DFT results

Task: estimate the HSE06 + SOC result for n-type carriers in Ca5As3F (space group I4/mcm).
Answer: Seebeck coefficient at 600 K (doping 1e+18 per cm³) -546 μV/K, Seebeck coefficient at 600 K (doping 1e+19 per cm³) -357 μV/K, Seebeck coefficient at 600 K (doping 1e+20 per cm³) -206 μV/K and Seebeck coefficient at 600 K (doping 1e+21 per cm³) -77 μV/K

Task: estimate the HSE06 + SOC result for p-type carriers in TaSrSbO6 (space group P-31c) (remark: The holes are so heavy that they may hop rather than move in bands, which the calculation assumes).
Answer: Seebeck coefficient at 600 K (doping 1e+18 per cm³) 864 μV/K, Seebeck coefficient at 600 K (doping 1e+19 per cm³) 665 μV/K, Seebeck coefficient at 600 K (doping 1e+20 per cm³) 467 μV/K and Seebeck coefficient at 600 K (doping 1e+21 per cm³) 270 μV/K

Q: What does HSE06 + SOC give for n-type carriers in YKHP3O10 (space group P-1)?
A: The Seebeck coefficient at 600 K (doping 1e+18 per cm³) is -503 μV/K, the Seebeck coefficient at 600 K (doping 1e+19 per cm³) is -307 μV/K and the Seebeck coefficient at 600 K (doping 1e+20 per cm³) is -131 μV/K.

Task: estimate the DFT-HSE06 result for holes in TlPrTe2 (space group R-3m).
Answer: Seebeck coefficient at 600 K (doping 1e+18 per cm³) 382 μV/K, Seebeck coefficient at 600 K (doping 1e+19 per cm³) 196 μV/K and Seebeck coefficient at 600 K (doping 1e+20 per cm³) 69 μV/K

Task: estimate the HSE06 + SOC result for electrons in LaP5 (space group P21/m).
Answer: Seebeck coefficient at 600 K (doping 1e+18 per cm³) -532 μV/K, Seebeck coefficient at 600 K (doping 1e+19 per cm³) -386 μV/K, Seebeck coefficient at 600 K (doping 1e+20 per cm³) -196 μV/K and Seebeck coefficient at 600 K (doping 1e+21 per cm³) -59 μV/K

Task: estimate the r²SCAN + SOC result for n-type carriers in SnBeAsP (space group I2_12_12_1) (remark: The undoped crystal's own electrons and holes change the coefficient by 10 μV/K or more up to 10¹⁸ per cm³ at 900 K, and the second set's often at heavier doping and lower temperature too. Those values hang on the gap, and on giving electrons and holes the same relaxation time. r2SCAN usually makes a gap too narrow. HSE06 gives these bands a gap of 1.33 eV).
Answer: Seebeck coefficient at 600 K (doping 1e+18 per cm³) -550 μV/K, Seebeck coefficient at 600 K (doping 1e+19 per cm³) -354 μV/K, Seebeck coefficient at 600 K (doping 1e+20 per cm³) -177 μV/K and Seebeck coefficient at 600 K (doping 1e+21 per cm³) -87 μV/K

Q: What does r²SCAN + SOC give for p-type carriers in strontium hexahydroxozincate (Sr2Zn(OH)6) (space group P2_1/c) (remark: The holes are so heavy that they may hop rather than move in bands, which the calculation assumes)?
A: The Seebeck coefficient at 600 K (doping 1e+18 per cm³) is 761 μV/K, the Seebeck coefficient at 600 K (doping 1e+19 per cm³) is 562 μV/K, the Seebeck coefficient at 600 K (doping 1e+20 per cm³) is 364 μV/K and the Seebeck coefficient at 600 K (doping 1e+21 per cm³) is 166 μV/K.

Task: estimate the r²SCAN + SOC result for n-type carriers in Al4BaS7 (space group Pmn2_1).
Answer: Seebeck coefficient at 600 K (doping 1e+18 per cm³) -548 μV/K, Seebeck coefficient at 600 K (doping 1e+19 per cm³) -352 μV/K, Seebeck coefficient at 600 K (doping 1e+20 per cm³) -178 μV/K and Seebeck coefficient at 600 K (doping 1e+21 per cm³) -81 μV/K

Task: estimate the r²SCAN + SOC result for n-type carriers in ScLa3O6 (space group R-3).
Answer: Seebeck coefficient at 600 K (doping 1e+18 per cm³) -672 μV/K, Seebeck coefficient at 600 K (doping 1e+19 per cm³) -475 μV/K, Seebeck coefficient at 600 K (doping 1e+20 per cm³) -293 μV/K and Seebeck coefficient at 600 K (doping 1e+21 per cm³) -160 μV/K

Task: estimate the HSE06 + SOC result for n-type carriers in Nb3InO9 (space group P2_1).
Answer: Seebeck coefficient at 600 K (doping 1e+18 per cm³) -612 μV/K, Seebeck coefficient at 600 K (doping 1e+19 per cm³) -414 μV/K, Seebeck coefficient at 600 K (doping 1e+20 per cm³) -225 μV/K and Seebeck coefficient at 600 K (doping 1e+21 per cm³) -84 μV/K

Task: estimate the r²SCAN + SOC result for holes in CaMg(PO4)F (space group C2/c) (remark: The holes are so heavy that they may hop rather than move in bands, which the calculation assumes).
Answer: Seebeck coefficient at 600 K (doping 1e+18 per cm³) 870 μV/K, Seebeck coefficient at 600 K (doping 1e+19 per cm³) 672 μV/K, Seebeck coefficient at 600 K (doping 1e+20 per cm³) 473 μV/K and Seebeck coefficient at 600 K (doping 1e+21 per cm³) 275 μV/K

Q: What does r²SCAN + SOC give for n-type carriers in AgYBaSe3 (space group Cmcm)?
A: The Seebeck coefficient at 600 K (doping 1e+18 per cm³) is -550 μV/K, the Seebeck coefficient at 600 K (doping 1e+19 per cm³) is -354 μV/K, the Seebeck coefficient at 600 K (doping 1e+20 per cm³) is -170 μV/K and the Seebeck coefficient at 600 K (doping 1e+21 per cm³) is -51 μV/K.